| Formula | Symmetry | System | experimental value | Functional | Result |
|---|---|---|---|---|---|
| rhombohedral Al₄C₃ | - | biaxial ε∥ = +1%, (0001) plane | - | PBEsol | elastic tensor component C33 362.1 GPa; elastic tensor component C44 105.0 GPa; ΔE vs. the undeformed cell 2.880 meV per atom; average in-plane stress (tensile positive) 4.144 GPa; Hill-averaged Poisson ratio 0.210; speed of sound (longitudinal, polycrystalline) 10.17 km/s |
| B3N2P | I-4m2 | - | - | PBEsol | elastic tensor component C33 567.3 GPa; elastic tensor component C44 294.9 GPa; Hill-averaged Poisson ratio 0.146; theoretical Vickers hardness (Hv, empirical model) 38.34 GPa; speed of sound (longitudinal, polycrystalline) 13.57 km/s; transverse sound velocity vt of the polycrystalline aggregate 8.733 km/s |
| VGeSi | P4/nmm | - | - | PBEsol | elastic tensor component C33 329.6 GPa; elastic tensor component C44 178.4 GPa; free-carrier plasma energy averaged over all directions 4.513 eV; unscreened plasma energy in the basal plane 4.839 eV; Drude ħω_p (c-axis component) 3.775 eV; mean ρ0 × λ over crystal directions 12.57 10⁻¹⁶ Ω m² |
| ordered Hf₀.₅Zr₀.₅N | P-6m2 | - | - | PBEsol | elastic tensor component C33 557.9 GPa; elastic tensor component C44 127.7 GPa; free-carrier plasma energy averaged over all directions 5.015 eV; unscreened plasma energy in the basal plane 3.530 eV; Drude ħω_p (c-axis component) 7.109 eV; mean ρ0 × λ over crystal directions 13.33 10⁻¹⁶ Ω m² |
| calcite CaCO₃ | - | - | C33 79.6 GPa (calcite, single crystal, 298 K), C44 34.05 GPa (calcite, single crystal, 298 K), Poisson's ratio 0.31 (calcite), longitudinal speed of sound 6.571 km/s (calcite, 298 K, Hill average from measured single-crystal stiffnesses, ultrasonic pulse), transverse speed of sound 3.42 km/s (298 K), Debye temperature 495 K (298 K, from elastic constants, sound velocities) | PBEsol | elastic tensor component C33 86.53 GPa; elastic tensor component C44 34.40 GPa; Hill-averaged Poisson ratio 0.324; speed of sound (longitudinal, polycrystalline) 6.741 km/s; transverse sound velocity vt of the polycrystalline aggregate 3.442 km/s; Debye temperature from elastic constants 499.3 K |
| Ga2PSb | P3m1 | - | - | PBEsol | elastic tensor component C33 145.3 GPa; elastic tensor component C44 29.93 GPa; Hill-averaged Poisson ratio 0.258; theoretical Vickers hardness (Hv, empirical model) 5.516 GPa; speed of sound (longitudinal, polycrystalline) 4.720 km/s; transverse sound velocity vt of the polycrystalline aggregate 2.697 km/s |
| AlBNAs | R3m | -2% axial strain in the [0001] direction | - | PBEsol | elastic tensor component C33 373.4 GPa; elastic tensor component C44 72.78 GPa; ΔE vs. the undeformed cell 5.385 meV per atom; longitudinal stress in uniaxial tension (+) or compression (−) -7.027 GPa; Hill-averaged Poisson ratio 0.234; speed of sound (longitudinal, polycrystalline) 8.349 km/s |
| ilmenite-type ZnTiO₃ | R-3 | - | - | PBEsol | elastic tensor component C33 261.9 GPa; elastic tensor component C44 39.62 GPa; Hill-averaged Poisson ratio 0.358; speed of sound (longitudinal, polycrystalline) 7.197 km/s; transverse sound velocity vt of the polycrystalline aggregate 3.382 km/s; Debye temperature from elastic constants 521.5 K |
| ordered Hf₀.₂₅Zr₀.₅Ti₀.₂₅N | P4/mmm | - | - | r²SCAN | elastic tensor component C33 587.7 GPa; elastic tensor component C44 134.6 GPa; Hill-averaged Poisson ratio 0.242; speed of sound (longitudinal, polycrystalline) 7.665 km/s; transverse sound velocity vt of the polycrystalline aggregate 4.470 km/s; Debye temperature from elastic constants 655.8 K |
| In₂AlAs₃ | I-4m2 | - | - | PBEsol | elastic tensor component C33 85.42 GPa; elastic tensor component C44 39.58 GPa; Hill-averaged Poisson ratio 0.287; theoretical Vickers hardness (Hv, empirical model) 4.564 GPa; speed of sound (longitudinal, polycrystalline) 4.468 km/s; transverse sound velocity vt of the polycrystalline aggregate 2.443 km/s |
| TaRuN | P4/nmm | - | - | PBEsol | elastic tensor component C33 466.1 GPa; elastic tensor component C44 144.6 GPa; Hill-averaged Poisson ratio 0.280; speed of sound (longitudinal, polycrystalline) 6.246 km/s; transverse sound velocity vt of the polycrystalline aggregate 3.454 km/s; Debye temperature from elastic constants 503.4 K |
| ordered Sc₀.₅Ga₀.₅N | R-3m | biaxial ε∥ = +2%, (0001) plane | - | PBEsol | elastic tensor component C33 384.6 GPa; elastic tensor component C44 79.96 GPa; ΔE vs. the undeformed cell 12.47 meV per atom; average in-plane stress (tensile positive) 9.531 GPa; Hill-averaged Poisson ratio 0.304; speed of sound (longitudinal, polycrystalline) 7.390 km/s |
| ordered Sc₀.₂₅In₀.₅Ga₀.₂₅N | R-3m | - | - | PBEsol | elastic tensor component C33 385.0 GPa; elastic tensor component C44 98.49 GPa; Hill-averaged Poisson ratio 0.270; speed of sound (longitudinal, polycrystalline) 6.828 km/s; transverse sound velocity vt of the polycrystalline aggregate 3.835 km/s; Debye temperature from elastic constants 564.5 K |
| TaSi2C3 | I-4m2 | - | - | LDA | elastic tensor component C33 330.9 GPa; elastic tensor component C44 82.14 GPa; Hill-averaged Poisson ratio 0.331; speed of sound (longitudinal, polycrystalline) 7.051 km/s; transverse sound velocity vt of the polycrystalline aggregate 3.546 km/s; Debye temperature from elastic constants 525.4 K |
| TiMoN | I4₁md | - | - | r²SCAN | elastic tensor component C33 259.4 GPa; elastic tensor component C44 98.10 GPa; free-carrier plasma energy averaged over all directions 3.240 eV; unscreened plasma energy in the basal plane 3.531 eV; Drude ħω_p (c-axis component) 2.560 eV; mean ρ0 × λ over crystal directions 13.43 10⁻¹⁶ Ω m² |
| Ta₂Re₃ | R-3m | - | - | r²SCAN | elastic tensor component C33 515.6 GPa; elastic tensor component C44 157.3 GPa; free-carrier plasma energy averaged over all directions 6.215 eV; unscreened plasma energy in the basal plane 6.213 eV; Drude ħω_p (c-axis component) 6.219 eV; mean ρ0 × λ over crystal directions 9.211 10⁻¹⁶ Ω m² |
| ordered ZnS₀.₅Te₀.₅ | P3m1 | - | - | PBEsol | elastic tensor component C33 121.2 GPa; elastic tensor component C44 21.71 GPa; Hill-averaged Poisson ratio 0.308; speed of sound (longitudinal, polycrystalline) 4.323 km/s; transverse sound velocity vt of the polycrystalline aggregate 2.278 km/s; Debye temperature from elastic constants 265.0 K |
| 2H-ScCuO₂ | P6₃/mmc | - | - | PBEsol | elastic tensor component C33 390.3 GPa; elastic tensor component C44 18.80 GPa; Hill-averaged Poisson ratio 0.359; speed of sound (longitudinal, polycrystalline) 6.743 km/s; transverse sound velocity vt of the polycrystalline aggregate 3.161 km/s; Debye temperature from elastic constants 455.2 K |
| SrGaGeH | P3m1 | biaxial ε∥ = +1%, (0001) plane | - | PBEsol | elastic tensor component C33 62.74 GPa; elastic tensor component C44 41.46 GPa; ΔE vs. the undeformed cell 1.642 meV per atom; average in-plane stress (tensile positive) 1.487 GPa; Hill-averaged Poisson ratio 0.169; speed of sound (longitudinal, polycrystalline) 4.503 km/s |
| BeZnS₂ | P3m1 | biaxial ε∥ = +3%, (0001) plane | - | PBEsol | elastic tensor component C33 171.9 GPa; elastic tensor component C44 37.80 GPa; ΔE vs. the undeformed cell 14.96 meV per atom; average in-plane stress (tensile positive) 4.754 GPa; Hill-averaged Poisson ratio 0.257; speed of sound (longitudinal, polycrystalline) 6.212 km/s |
| KAgF₄ | I4/mcm | - | - | PBEsol | elastic tensor component C33 51.83 GPa; elastic tensor component C44 10.11 GPa; Hill-averaged Poisson ratio 0.320; speed of sound (longitudinal, polycrystalline) 3.258 km/s; transverse sound velocity vt of the polycrystalline aggregate 1.676 km/s; Debye temperature from elastic constants 219.1 K |
| shandite-type Ni₃Pb₂Se₂ | - | - | - | PBEsol | elastic tensor component C33 116.1 GPa; elastic tensor component C44 37.57 GPa; Hill-averaged Poisson ratio 0.329; speed of sound (longitudinal, polycrystalline) 3.329 km/s; transverse sound velocity vt of the polycrystalline aggregate 1.682 km/s; Debye temperature from elastic constants 213.3 K |
| WTaCuAl₅ | P4/mmm | - | - | r²SCAN | elastic tensor component C33 312.0 GPa; elastic tensor component C44 113.4 GPa; Hill-averaged Poisson ratio 0.236; speed of sound (longitudinal, polycrystalline) 6.088 km/s; transverse sound velocity vt of the polycrystalline aggregate 3.580 km/s; Debye temperature from elastic constants 479.8 K |
| RbYS₂ | R-3m | biaxial ε∥ = -3%, (0001) plane | - | PBEsol | elastic tensor component C33 99.11 GPa; elastic tensor component C44 30.49 GPa; ΔE vs. the undeformed cell 15.61 meV per atom; average in-plane stress (tensile positive) -3.235 GPa; Hill-averaged Poisson ratio 0.261; speed of sound (longitudinal, polycrystalline) 4.939 km/s |
| NiAgCu₂ | I4/mmm | - | - | PBEsol | elastic tensor component C33 198.8 GPa; elastic tensor component C44 83.15 GPa; free-carrier plasma energy averaged over all directions 5.858 eV; unscreened plasma energy in the basal plane 5.608 eV; Drude ħω_p (c-axis component) 6.327 eV; mean ρ0 × λ over crystal directions 9.190 10⁻¹⁶ Ω m² |
| In₂AlN₃ | P3m1 | - | - | PBEsol | elastic tensor component C33 311.4 GPa; elastic tensor component C44 52.62 GPa; Hill-averaged Poisson ratio 0.316; theoretical Vickers hardness (Hv, empirical model) 9.676 GPa; speed of sound (longitudinal, polycrystalline) 6.279 km/s; transverse sound velocity vt of the polycrystalline aggregate 3.260 km/s |
| B3N2As | I-4m2 | -0.8% biaxial strain in the (001) plane | - | PBEsol | elastic tensor component C33 541.6 GPa; elastic tensor component C44 257.6 GPa; ΔE vs. the undeformed cell 1.828 meV per atom; average in-plane stress (tensile positive) -4.570 GPa; Hill-averaged Poisson ratio 0.168; speed of sound (longitudinal, polycrystalline) 11.05 km/s |
| hexagonal VB₂ | - | - | - | PBEsol | elastic tensor component C33 515.5 GPa; elastic tensor component C44 243.1 GPa; maximum phonon frequency at Γ (simulation cell) 939.8 1/cm; Hill-averaged Poisson ratio 0.166; speed of sound (longitudinal, polycrystalline) 11.07 km/s; transverse sound velocity vt of the polycrystalline aggregate 7.004 km/s |
| ordered Ga₀.₅Al₀.₅P | P3m1 | biaxial ε∥ = -2%, (0001) plane | - | PBEsol | elastic tensor component C33 196.2 GPa; elastic tensor component C44 37.32 GPa; ΔE vs. the undeformed cell 10.25 meV per atom; average in-plane stress (tensile positive) -4.131 GPa; Hill-averaged Poisson ratio 0.286; speed of sound (longitudinal, polycrystalline) 6.936 km/s |
| WTaGe2Si2 | P4mm | - | - | r²SCAN | elastic tensor component C33 434.0 GPa; elastic tensor component C44 193.6 GPa; free-carrier plasma energy averaged over all directions 3.925 eV; unscreened plasma energy in the basal plane 4.516 eV; mean ρ0 × λ over crystal directions 22.41 10⁻¹⁶ Ω m²; bulk resistivity × MFP, basal plane 17.07 10⁻¹⁶ Ω m² |
| TiWRuC | P-6m2 | - | - | PBEsol | elastic tensor component C33 514.1 GPa; elastic tensor component C44 72.31 GPa; Hill-averaged Poisson ratio 0.325; speed of sound (longitudinal, polycrystalline) 6.071 km/s; transverse sound velocity vt of the polycrystalline aggregate 3.094 km/s; Debye temperature from elastic constants 445.7 K |
| VTaNb₂C₄ | I-4m2 | - | - | r²SCAN | elastic tensor component C33 670.8 GPa; elastic tensor component C44 185.8 GPa; Hill-averaged Poisson ratio 0.222; speed of sound (longitudinal, polycrystalline) 8.186 km/s; transverse sound velocity vt of the polycrystalline aggregate 4.894 km/s; Debye temperature from elastic constants 731.2 K |